In4 La3 Zn2 (space group C2/m) was studied in SevenNet-0 (machine-learned potential), where its energy of formation equals -0.51 eV/atom.
Within AM05, Al1 Ga4 N2 Sb3 (space group R3m) (remark: doubtful: it includes the strain energy of another functional's geometry) is found to have an energy of formation of 0.14 eV/atom.
Bi1 Sc4 Sn1 Te2 (space group P2/m) was studied in DFT (r2SCAN), where its energy of formation equals -1.08 eV/atom.
Within RPA@r2SCAN, Zr3SSe2Te3 (space group P3m1) is found to have an energy of formation of -1.29 eV/atom.